near-interfacial oxygen vacancy in the GeO2/Ge(111) system, a-GeO2, 3.0 Å from interface 1, 2-Ge-bonded site, EF at Ge VBM, chemical potential from the O2 molecule | HISS (remark: one site in one model; not checked against measurements) | defect formation energy E_f for q = +1: 5.26 eV | defect formation energy E_f for q = 0: 3.42 eV